Crystal & Space group & System & measured & Method & Remark & Result \\
\hline
Al4Ba2Ga3Mg & P-4m2 & V_Al^0 (site 3 of 3), 30-site supercell & - & TASK & - & density of electronic states g(E) within roughly 0.4 eV on either side of the Fermi level 0.294 states/eV per atom \\
GeP2Se3Y6 & P-1 & - & - & HSE12 & - & density of electronic states g(E) within roughly 0.4 eV on either side of the Fermi level 0.235 states/eV per atom \\
Ag2Ga3Y2 & C2/m & - & - & r2SCAN meta-GGA & - & density of electronic states g(E) within roughly 0.4 eV on either side of the Fermi level 0.426 states/eV per atom; polycrystalline shear modulus in the Voigt-Reuss-Hill approximation 44.77 GPa; VRH Young's modulus 114.2 GPa; Hill-averaged Poisson ratio 0.275; longitudinal sound velocity vl (polycrystalline) 4.504 km/s; speed of sound (shear waves, polycrystal) 2.509 km/s \\
InNTi2 MAX phase & - & Cd_In, 1/8 substitution & - & r²SCAN-L & - & density of electronic states g(E) within roughly 0.4 eV on either side of the Fermi level 0.537 states/eV per atom \\
As3La4Se & P2/c & V_As^0 (site 2 of 3), 32-site supercell & - & HISS & - & density of electronic states g(E) within roughly 0.4 eV on either side of the Fermi level 0.273 states/eV per atom \\
CCr3N5Ti3 & P3m1 & P_N (site 1 of 5), 1/20 substitution & - & HSE06 hybrid DFT & not the ground state; doubtful: the cell isn't fully relaxed & density of electronic states g(E) within roughly 0.4 eV on either side of the Fermi level 0.150 states/eV per atom; spin polarisation near the Fermi level -11.80 %; net spin magnetic moment per cell 33.98 μB; highest spin magnetic moment among all atomic sites 2.667 μB \\
Ti2Si3 & P63/mmc & Zr substituting for Ti, 1 in 16 & - & vdW-DF-C09 & - & density of electronic states g(E) within roughly 0.4 eV on either side of the Fermi level 0.547 states/eV per atom \\
CoCuSnBi & P3m1 & neutral Bi vacancy, 36-atom cell & - & DFT-LDA & - & density of electronic states g(E) within roughly 0.4 eV on either side of the Fermi level 0.724 states/eV per atom \\
AuSiY & P-6m2 & - & - & HSE06 hybrid DFT & - & density of electronic states g(E) within roughly 0.4 eV on either side of the Fermi level 0.436 states/eV per atom \\
Cu3AlS4 & I-42m & Cl substituting for S, 1 in 16 & - & HSE06 hybrid DFT & - & density of electronic states g(E) within roughly 0.4 eV on either side of the Fermi level 0.489 states/eV per atom \\
CeMg & Pm-3m & - & ordered moment = 1.85 μB (CsCl type, for Ce, 4.2 K) & DFT (PBEsol) & - & density of electronic states g(E) within roughly 0.4 eV on either side of the Fermi level 5.487 states/eV per atom; spin polarisation near the Fermi level 42.44 %; highest spin magnetic moment among all atomic sites 0.539 μB \\
C2MoTi & R-3m & vanadium on the Mo site, 1/7 substitution & - & WC & - & density of electronic states g(E) within roughly 0.4 eV on either side of the Fermi level 0.363 states/eV per atom \\
InMg7Sn2 & I4/mmm & Bi_Sn, 25% Bi doping & - & r²SCAN+SOC & - & density of electronic states g(E) within roughly 0.4 eV on either side of the Fermi level 0.274 states/eV per atom \\
GaGe3Te4Y8 & R-3m & Ge_Te^0 (site 1 of 2), 32-site supercell & - & r2SCAN meta-GGA & - & density of electronic states g(E) within roughly 0.4 eV on either side of the Fermi level 0.417 states/eV per atom \\
NbRh3 & Pm-3m & - & - & OFR2 & - & density of electronic states g(E) within roughly 0.4 eV on either side of the Fermi level 0.616 states/eV per atom \\
Mo3Se8Ta & Pm & - & - & DFT (PBEsol) & - & density of electronic states g(E) within roughly 0.4 eV on either side of the Fermi level 0.342 states/eV per atom \\